First-principles data

With DFT (r2SCAN), we obtain for hafnium oxide (Hf2O) (Pnnm, orthorhombic) a shear modulus of elasticity of 119 GPa and a Young's modulus of 293 GPa.
With r²SCAN+rVV10, we obtain for KBa2I5 (P21/c) a shear modulus of elasticity of 8 GPa and a Young's modulus of 22 GPa.
With DFT (r2SCAN), we obtain for Ba(N3)2 (P21/m, monoclinic) a shear modulus of elasticity of 12 GPa and a Young's modulus of 34 GPa.
With DFT (r2SCAN), we obtain for AuAsSe (Pnma) a shear modulus of elasticity of 11 GPa and a Young's modulus of 32 GPa.
With r²SCAN+U, we obtain for ZnCo15(CO3)16 (R-3, rhombohedral) a shear modulus of elasticity of 61 GPa and a Young's modulus of 159 GPa.
Calculations on MgRhSi (Pnma) with DFT (r2SCAN) yield a shear modulus of elasticity of 58 GPa and a Young's modulus of 153 GPa.
Calculations on intermetallic Ca3PtBi2 (Pnma, orthorhombic) with DFT (r2SCAN) yield a shear modulus of elasticity of 24 GPa and a Young's modulus of 61 GPa.
With DFT (PBEsol), we obtain for strontium aluminum arsenide (Sr3AlAs3) (Cmce, orthorhombic) a shear modulus of elasticity of 24 GPa and a Young's modulus of 62 GPa.
With DFT (r2SCAN), we obtain for intermetallic FeNi4 (Cmmm, orthorhombic) a shear modulus of elasticity of 106 GPa and a Young's modulus of 273 GPa.
With DFT (r2SCAN), we obtain for manganese zinc nitride (Mn7ZnN2) (P4/mmm, tetragonal) a shear modulus of elasticity of 94 GPa and a Young's modulus of 229 GPa.
With DFT (r2SCAN), we obtain for strontium calcium titanium oxide (SrCa3Ti4O12) (Pm, monoclinic) a shear modulus of elasticity of 90 GPa and a Young's modulus of 228 GPa.
Calculations on intermetallic DyCoSn (Pnma, orthorhombic) with r²SCAN+rVV10 yield a shear modulus of elasticity of 51 GPa and a Young's modulus of 126 GPa.